First-principles data

interstitial Au atom in organosilicate glass (SiCOH) with 25% CH2 bridges, net charge 0, mean of the cells by PBEsol on r²SCAN geometries (remark: not checked against measurements; the glass is a bond-switching model) → barrier to migrate 10 Å from its lowest site 0.50 eV
amorphous gallium zinc oxide with an atomic Ga:Zn ratio of 1:2, O atom (bonded to 4 Zn; 2.79 Å from the defect) at interstitial H (charge -1; as H on metal; nearest metals Zn at 1.7 Å, Ga at 1.7 Å, Zn at 2.7 Å, Zn at 3.0 Å and Zn at 3.1 Å) by r²SCAN (remark: not checked against measurements; a learned potential made the glass; usually not the lowest form at this charge; without the cell's charged background, about 0.2 eV higher per unit of positive charge; with the core hole its sign may differ) → initial-state O 1s binding-energy shift (relative to its element's mean in the defect-free film) -0.06 eV, initial-state O 1s binding-energy shift (relative to the same atom without the defect) -0.05 eV
Pca2_1 Hf0.5Zr0.5O2 (010) slab in vacuum (6 cation layers), polar axis along c, alternating Hf/Zr layers, 2 extra O per 27 Å² on each face, bound as peroxide by LDA on r²SCAN+rVV10 geometries (remark: not checked against measurements; the bare film is only metastable) → energy change from the bare film (per O added as a peroxide, taking up O2, negative if favorable) -0.221 eV
zincblende AlP (F-43m), Re_Al defect by DD-RSH-CAM → distance from the Re atom to its nearest neighbour, P (charge -1) 2.31 Å, displacement of the Re atom from the lattice site (charge -1) 0.08 Å